First-principles data

Pd5Zr3 [P4/mmm], +0.75% uniaxial strain along [110] by DFT-r2SCAN → average transverse strain -0.197 %
La2STeH2 [P-3m1], +2% uniaxial strain along [1-100] by DFT-HSE06 → average transverse strain -0.441 %
Pt4NbS6Se4 [P3m1], +0.8% uniaxial strain along [11-20] by r²SCAN+rVV10 → average transverse strain -0.352 %
Mo5Ni4 [I4/mmm], -2% uniaxial strain along [110] by DFT-r2SCAN → average transverse strain 0.843 %
Al4GaAs5 [I-4m2], +1% uniaxial strain along [110] by DFT-HSE06 → average transverse strain -0.294 %
layered perovskite MoSr2O4, +1% uniaxial strain along [001] by DFT-r2SCAN → average transverse strain -0.203 %
InGaS3 [P61], -4.5% uniaxial strain along [0001] by DFT-HSE06 → average transverse strain 1.407 %
plutonium(III) oxide [P-3m1], +1.2% uniaxial strain along [11-20] by DFT-PBEsol → average transverse strain -0.483 %
Sn2Ge5Te7 [R-3m], +1% uniaxial strain along [0001] by DFT-r2SCAN → average transverse strain -0.246 %
WRu2Ni3Al4 [P4mm], +1% uniaxial strain along [110] by DFT-r2SCAN → average transverse strain -0.254 %
GaIn3AlN5 [R3m], -0.75% uniaxial strain along [11-20] by DFT-HSE06 → average transverse strain 0.210 %
Hf2TlC [P63/mmc], +1.5% uniaxial strain along [0001] by DFT-r2SCAN → average transverse strain -0.238 %